We ran PBEsol on orthorhombic Sn₃S₂Se (space group Immm) and found that its formation energy per atom is -0.45 eV atom⁻¹.